Compound	Case	Method	Remark	Result
Ni/Si-terminated NiSi(010) with one Ni atom 0.1 Å below the surface replaced by Nb	indexed with b < a < c	rev-vdW-DF2	this method missed its lab check on pure metals	substitution energy (Nb taken from solid Nb, Ni returned to ferromagnetic solid Ni) 0.91 eV; segregation energy (from the like site 5.0 Å deep, negative if this site is favored) -1.07 eV
amorphous indium gallium zinc oxide with an atomic ratio of In:Ga:Zn = 1:1:2	O atom (bonded to 4 Zn; 3.08 Å from the defect) at interstitial H (charge +1; as a hydroxyl; nearest metals Zn at 2.4 Å, In at 2.6 Å, In at 2.7 Å, Zn at 2.9 Å and Zn at 3.0 Å)	HSE06 on r2SCAN geometries	such values missed their lab check; a learned potential made the glass	quadrupole coupling C_Q of ¹⁷O 2.52 MHz
otherwise H-passivated Si(001)-2×1 surface	reaction SiF4(g) → SiF3* + F* (dissociative adsorption) at neighbouring atoms of two dimers in one row (bare Si and bare Si), in-plane supercell area 2.36 nm²	RPBE//r2SCAN+rVV10	not checked against measurements	adsorption energy before reaction (negative if bound) 0.19 eV; reaction energy (from the separated reactants to the product) -1.69 eV
amorphous form of Ga₂O₃	O atom (bonded to 4 Ga; to 3 Ga without the defect; 3.15 Å from the defect) at an O vacancy holding two H (charge +2; as one H on metal and a hydroxyl; the missing O was bonded to 3 Ga; nearest metals Ga at 1.9 Å, Ga at 2.3 Å, Ga at 2.5 Å, Ga at 2.7 Å and Ga at 2.9 Å)	DFT (r2SCAN)	such values missed their lab check; a learned potential made the glass	quadrupole coupling C_Q of ¹⁷O -2.01 MHz; field-gradient asymmetry η 0.84